First-principles data

## Aurivillius-phase SrBi2Ta2O9 (Cmc21), Pt on Sr's site, in the growth that favours it most, with chemical potentials relative to the elements of 0 eV for Pt and -6.16 eV for Sr
r²SCAN with HSE06 band edges results
remark: not checked against measurements
formation energy with Fermi level in mid gap: 2.16 eV

## the reaction Ni(CH2CHCH2)(Cp)* → Ni(CH2CHCH)(Cp)* + H* on Al/Ni-terminated NiAl(110) precovered with 22.4 Ni per nm², 0.94 nm² cell
RPBE//rev-vdW-DF2 results
remark: the surface itself rearranges; the layer rearranges into a higher form than its reference, and a lower one may exist; only an estimate, as no saddle converged
energy of the transition state relative to the gas-phase reactant: -0.88 eV

## Si3H8 on CoSi2(111), Si termination, precovered with 4.0 (Cp) per nm², simulation cell of 1.49 nm² in the surface plane
rev-vdW-DF2 results
remark: this method missed its lab check on clean surfaces; the layer has a lower arrangement that the search missed; the clean surface's cell may differ in width
change in adsorption energy from the clean surface (positive if weaker): -0.08 eV

## an extra Ca atom in amorphous HfO2, charge +2, mean over cells' lowest sites
r2SCAN results
remark: this method missed its lab check; a learned potential made the glass
distance from Ca to its nearest atom: 2.25 Å